Computed values

According to RPBE, an O vacancy near the interface of amorphous SiO2 on amorphous InGaZnO4 (5.9 Å into the amorphous SiO2 from interface 2, total charge 0, reaction: Si-Si + HF → Si-F + H-Si) (remark: one path at one site in one model; may include a change elsewhere in the stack; the reactants have a lower arrangement; not checked against measurements) has an energy of the initial state relative to the neutral site alone and HF in the gas of 0.12 eV.
At the r2SCAN+rVV10 level, an ordinary bond between two Si atoms near the boundary between SiO$_{2}$ and Si$_{0.5}$Ge$_{0.5}$(001) epitaxially strained to Si (1.6 Å into the Si0.5Ge0.5 from interface 1, total charge 0, reaction: Si-Si + HF → Si-F + H-Si) (remark: one path at one site in one model; not checked against measurements) shows an energy of the initial state relative to the neutral site alone and HF in the gas of -0.50 eV and an energy of the transition state relative to the neutral site alone and HF in the gas of 1.38 eV.
According to RPBE, an oxygen vacancy close to the Si(001)–SiO$_{2}$ interface in structural model 2 (1.4 Å into the Si from interface 1, total charge 0, reaction: Si-Si + HF → Si-F + H-Si) (remark: one path at one site in one model; may include a change elsewhere in the stack; not checked against measurements) has an energy of the initial state relative to the neutral site alone and HF in the gas of 0.25 eV, an energy of the transition state relative to the neutral site alone and HF in the gas of 1.62 eV and an energy of the final state relative to the neutral site alone and HF in the gas of 0.03 eV.